At the the study of doping limits (r2SCAN, against HSE06's band edges) level, the Ba-Mg-Bi compound BaMg2Bi2 [R-3m] shows a p-type pinning level E_pin − E_VBM of -0.06 eV and an E_CBM − E_pin for n-type doping of -0.01 eV.
According to the study of doping limits (r2SCAN, against HSE06's band edges), Li3CuGa2Al2Ge8N16 [P1] has a p-type pinning level E_pin − E_VBM of 0.94 eV, an E_CBM − E_pin for n-type doping of 0.86 eV and a min(n-type doping limit below CBM, p-type doping limit above VBM) of 0.86 eV.
At the the study of doping limits (r2SCAN+rVV10, against HSE06's band edges) level, chalcostibite CuSbS2 [Pnma] shows a p-type pinning level E_pin − E_VBM of -0.25 eV and an E_CBM − E_pin for n-type doping of 0.63 eV.
At the the study of doping limits (r2SCAN, against HSE06's band edges) level, Al4Si13C15PN3 [P3] shows a p-type pinning level E_pin − E_VBM of 0.84 eV, an E_CBM − E_pin for n-type doping of 0.76 eV and a min(n-type doping limit below CBM, p-type doping limit above VBM) of 0.76 eV.
At the the study of doping limits (r2SCAN, against HSE06's band edges) level, VO2F [Cc] shows a p-type pinning level E_pin − E_VBM of 1.92 eV, an E_CBM − E_pin for n-type doping of 1.17 eV and a min(n-type doping limit below CBM, p-type doping limit above VBM) of 1.17 eV.
At the the study of doping limits (r2SCAN+rVV10, against HSE06's band edges) level, NaNbSeS [P6_3mc] shows a p-type pinning level E_pin − E_VBM of -2.81 eV and an E_CBM − E_pin for n-type doping of 0.59 eV.
According to the study of doping limits (r2SCAN+rVV10, against HSE06's band edges), GeNb2Te4 [P2_1/c] has a p-type pinning level E_pin − E_VBM of -1.12 eV and an E_CBM − E_pin for n-type doping of -0.61 eV.
At the the study of doping limits (r2SCAN, against HSE06's band edges) level, the barium mercury tungsten oxide Ba2HgWO6 [I4/m] shows a p-type pinning level E_pin − E_VBM of 1.42 eV and an E_CBM − E_pin for n-type doping of 1.53 eV.
According to the study of doping limits (r2SCAN, against HSE06's band edges), LiAlSi2As4 [P-42c] has a p-type pinning level E_pin − E_VBM of 0.57 eV, an E_CBM − E_pin for n-type doping of 0.14 eV and a min(n-type doping limit below CBM, p-type doping limit above VBM) of 0.14 eV.
At the the study of doping limits (r2SCAN+rVV10, against HSE06's band edges) level, ordered GaTe0.5Se0.5 [P-6m2] shows a p-type pinning level E_pin − E_VBM of -0.77 eV.
At the the study of doping limits (r2SCAN, against HSE06's band edges) level, the calcium oxide CaO2 [C2/c] shows a p-type pinning level E_pin − E_VBM of -0.64 eV and an E_CBM − E_pin for n-type doping of 2.69 eV.
According to the study of doping limits (r2SCAN, against HSE06's band edges), the calcium tin telluride CaSnTe2 [P-3m1] has a p-type pinning level E_pin − E_VBM of -0.58 eV and an E_CBM − E_pin for n-type doping of 1.16 eV.
According to the study of doping limits (r2SCAN, against HSE06's band edges), wurtzite AlP [P63mc] has a p-type pinning level E_pin − E_VBM of -0.32 eV and an E_CBM − E_pin for n-type doping of -0.52 eV.
According to the study of doping limits (r2SCAN, against HSE06's band edges), ordered Ba0.5Sr0.5O2 [C2/m] has a p-type pinning level E_pin − E_VBM of -0.16 eV and an E_CBM − E_pin for n-type doping of 2.11 eV.
According to the study of doping limits (r2SCAN, against HSE06's band edges), the tungsten iron silicide WFeSi [F-43m] has a p-type pinning level E_pin − E_VBM of 0.24 eV and an E_CBM − E_pin for n-type doping of -0.57 eV.